First-principles data

crystal	space group	method	E − E(I4/mcm) [meV per atom]
hexagonal InSe (indium monoselenide)	P63mc, #186	PET-MAD-S 1.6 (machine-learned potential)	177.0